Crystal	Symmetry	Case	Theory	Remark	Result
ZrGeSi	No. 22	-	DFT-PBEsol	-	density of states within about 0.2 eV of the Fermi level 0.329 states/eV per atom
AgAlO2	No. 33	biaxial ε∥ = +2.4%, (010) plane	LAK	-	theoretical smallest direct gap 1.609 eV
HfNbAlC	No. 164	+1.5% uniaxial deformation along [0001]	DFT-PBEsol	-	density of states within about 0.2 eV of the Fermi level 0.326 states/eV per atom; energy relative to the unstrained cell 2.402 meV/atom; uniaxial stress, positive in tension 3.536 GPa
ZnSe	No. 194	-	DFT (LDA)	doubtful: it includes the strain energy of another functional's geometry	energy relative to the zinc blende structure 277.6 meV/atom
IrCu	No. 65	-	DFT-PBE	-	density 15.51 g/cm³; mean distance to the nearest neighbour 2.594 Å; lattice constant a 2.694 Å; lattice constant b 4.586 Å; lattice constant c 4.434 Å; mean distance from the Ir site to its 14 nearest neighbours 2.797 Å
SiGe	No. 11	-	DFT-PBEsol	-	electron effective mass 0.26 m_e
Ag3Zn	No. 221	keeping the Pt3Zn lattice	DFT-PBE	-	density of states within about 0.2 eV of the Fermi level 0.257 states/eV per atom; mean Fermi velocity 12.32 10⁵ m/s
ScPbPBr2	No. 187	-	GW (G0W0@PBE)	-	theoretical smallest direct gap 1.607 eV